First-principles data

## Al4 Lu8 O18 Zn1 (P2_1), NM calculation
DFT (r2SCAN) results
density: 7.77 g cm⁻³
E_coh per atom: 6.73 eV per atom